Simulation summary

## K3TlTe2 in Ibam
r2SCAN+rVV10 results
ΔE_f: -0.96 eV per atom